tetragonal F2 I4 Pb1 Rb2 (I4/mmm, #139); hybrid DFT (HSE06); heat of formation: -1.40 eV atom⁻¹
tetragonal Cu1 W8 (I4/mmm, #139); DFT (r2SCAN); heat of formation: 0.21 eV atom⁻¹